## dissociative electron capture by gaseous BH₂I to give BH₂⁻ and atomic iodine
CCSD(T)//ωB97X-D3(BJ) results
remark: not checked against measurements; a ground state's spin is unsure
0 K thermochemical limit for the reaction: 3.39 eV